Task: estimate the DD-r²SCAN result for a defect pair of Zn on the Ga site and Zn on the Ga site in wurtzite GaN (space group P63mc, no. 186) (global-minimum configuration found for each charge state) (remark: not checked against measurements).
Answer: relaxation volume for q = -1, EF at the VBM 3.7 Å³, relaxation volume ΔV_rel of the -1 charge state, Fermi energy at the conduction band edge -2.3 Å³, biaxial strain coefficient of the formation energy ((001) plane, tensile strain positive) in charge state -1, Fermi energy at the valence-band maximum -11 meV/%, minimum ∂E_form/∂ε over orientations, uniaxial tension along [100] with lateral relaxation, charge state -1, Fermi level at Ev -24 meV/% and strain coefficient of the formation energy (tension positive) for uniaxial loading along [100] with free lateral relaxation, most positive over orientations, charge -1, Fermi level at EV 37 meV/%

Q: What does DFT-HSE06 give for C on As's site next to a vacancy of B in cubic BAs (space group F-43m) (in its lowest form at each charge) (remark: the spin is unsure; not checked against measurements)?
A: The relaxation volume for q = -1, EF at the VBM is -12.2 Å³, the relaxation volume ΔV_rel of the -1 charge state, Fermi energy at the conduction band edge is -11.1 Å³, the biaxial strain coefficient of the formation energy ((001) plane, tensile strain positive) in charge state -1, Fermi energy at the valence-band maximum is 169 meV/%, the minimum ∂E_form/∂ε over orientations, uniaxial tension along [110] with lateral relaxation, charge state -1, Fermi level at Ev is 27 meV/% and the strain coefficient of the formation energy (tension positive) for uniaxial loading along [110] with free lateral relaxation, most positive over orientations, charge -1, Fermi level at EV is 138 meV/%.